Computed values

HSE06 run on Na3Dy2BiTe6 (C2/m) (remark: 4f levels left out) finished: computed Eg (with SOC) = 1.82 eV, computed spin-orbit-corrected direct band-gap energy = 1.83 eV